Simulation summary

Sc3Zn2Cd (P4/mmm, No. 123), cell parameters taken from Sc3Zn2In by r2SCAN+SOC => N(E) within ~0.2 eV of E_F 0.791 states/eV per atom
CuS2Cl (C222_1, No. 20) by SevenNet-0+D3(BJ) (machine-learned potential) => maximum phonon frequency at Γ (simulation cell) 512.9 cm^-1
ordered In0.25Ga0.75Te0.75S0.25 (P3m1, No. 156), biaxially strained by +1% in the (0001) plane by rVV10 (remark: without LO-TO splitting) => top zone-centre optical mode 265 cm^-1
CsRbHgF6 (P3m1, No. 156) by HSE06 => calculated band gap 0.00 eV
AlLaAg2 (R-3m, No. 166) by PET-OMAD-S (machine-learned potential) => incompressibility 66 GPa
LaAu2Cd2 (I4/mmm, No. 139) by PBEsol (remark: without LO-TO splitting) => top zone-centre optical mode 144 cm^-1
ordered In0.75Ga0.25Bi (I-42m, No. 121) by PBEsol => cell volume per atom 36.3 A^3/atom
K3Cu3Sb2 (R-3m, No. 166) by LDA (remark: without LO-TO splitting) => top zone-centre optical mode 264 cm^-1
IrRu2 (I4/mmm), on the lattice of IrPt2 by r2SCAN => ab-plane ρ × λ 4.436 10⁻¹⁶ Ω m², ρλ along the c-axis 5.894 10⁻¹⁶ Ω m²
ordered Ga0.75Al0.25P0.5As0.5 (R3m, No. 160) by PET-OMat-S (machine-learned potential) => formation energy from the elements -0.41 eV/atom
CsRb2Au3P2 (R-3m) by r2SCAN => formation energy from the elements -0.61 eV/atom
Cd2Al2Se3Te2 (P-3m1, No. 164) by r2SCAN+D3(BJ) => cell volume per atom 27.1 A^3/atom